Simulation summary

Ti at the Σ9 (221)[1-10] symmetric tilt grain boundary in bcc Mo, substituting for Mo 3.2 Å from the boundary plane, one solute atom per 0.89 nm²
functional: r²SCAN
remark: this method missed its lab check
segregation energy from substitutional solution in bulk molybdenum (negative when the solute is bound): 0.08 eV